Simulation summary

- 6-fold site of α-AlF3(01-12), ligand transfer F* + TiCl4 → Cl* + TiFCl3, which hands Cl to a top Al atom (originally bonded to 6 F; already with 2 Cl in place of as many F), 1.92 nm² supercell: rev-vdW-DF2//r²SCAN+rVV10 (remark: not checked against measurements; the ligand ends on another atom) ΔE_rxn (separated reactants → separated products) 0.15 eV
- β-Ga2O3, interstitial carbon, defect charge +4, conc. 1E20 cm-3, w/o free-carrier scattering, directional avg.: HSE06 (partly with r²SCAN force constants) + T-matrix and Boltzmann transport (remark: the same calculation in r2SCAN missed its lab check on dopants that give free carriers; the defect's scattering is probably a little low; probably a little high, from the phonon mesh; rough, as a distortion around the defect is nearly unstable) phonon thermal conductivity degradation (T = 300 K) 47 %, 1/κ_defective − 1/κ_pristine at 300 K 54 m K/kW
- strontium fluoride (SrF2) (Fm-3m, cubic), C1 fluorite lattice, fully relaxed shear along [110] on the (001) plane: r2SCAN meta-GGA (remark: past the first instability in r2SCAN) change in volume when sheared to 24.5% strain 1.4 %, change in volume when sheared to 28% strain 2.0 %, change in volume when sheared to 31.5% strain 2.8 %
- Mo(PF3)6 adsorbate on Mo5Si3(110), Si-terminated: rev-vdW-DF2 largest Mo-P bond length inside the adsorbate 2.37 Å, largest F-P bond length inside the adsorbate 1.58 Å
- amorphous gallium zinc oxide with an atomic Ga:Zn ratio of 1:5, Zn atom (bonded to 4 O at 1.91 to 2.04 Å), defect-free, melt-quenched sample 4: LAK on r²SCAN geometries (remark: such values missed their lab check; a learned potential made the glass) ⁶⁷Zn quadrupole coupling C_Q (eQV_zz/h) 22.8 MHz
- monoclinic HfO2 (P21/c), Ti on Hf's site next to interstitial N, net spin 1 μB at charge +2 and 0 μB at charge +1: HSE06 hybrid DFT (remark: a lower electronic state was found; other motions may carry the capture; such barriers missed their lab check, and real ones can be far lower) electron capture barrier from Marcus theory (initial charge state +2) 0.38 eV
- gas-phase dissociative electron attachment e⁻ + Ge(Me-amd)2 → Ge(Me-amd) + Me-amd⁻, Me-amd: N,N'-dimethylacetamidinato: r²SCAN-D4//ωB97X-D3(BJ) (remark: not checked against measurements) thermodynamic energy threshold E_thr at 0 K 1.27 eV
- V2AlC (P63/mmc), cleavage on the (0001) plane, MAX-phase structure, cut between atomic planes 2.15 Å apart, with V outermost on one side and Al on the other: PBEsol on rescaled r²SCAN geometries (remark: not checked against measurements; may be of another magnetic state) relaxed cleavage energy (sum over both faces, 1×1 cell) 5.04 J m⁻², rigid decohesion energy (sum over both surfaces, no relaxation) 5.13 J m⁻², σ_max of the rigid traction–separation curve (estimated at the r²SCAN peak position) 30.8 GPa